Simulation summary

With r2SCAN, we obtain for CuSr2O2F (R-3m) a formation energy from the elements of -2.6 eV atom⁻¹.
With mBEEF, we obtain for Al4Co3Rh (P4/mmm) a formation energy from the elements of -0.8 eV atom⁻¹.
With HSE06, we obtain for ordered In0.2Ga0.8Sb (R3m) (at 1.5 GPa) a calculated energy gap of 0.6 eV.
Calculations on Mg3Ir2Rh (P4/mmm) with MACE-MPA-0 (machine-learned potential) yield a G_H of 62.61 GPa, an isotropic Young's modulus in the Voigt–Reuss–Hill (VRH) scheme of 161.9 GPa, an elastic stiffness coefficient c11 of 186.5 GPa, an elastic stiffness coefficient c12 of 102.5 GPa, an elastic stiffness coefficient c13 of 102.4 GPa and an elastic stiffness coefficient c33 of 183.9 GPa.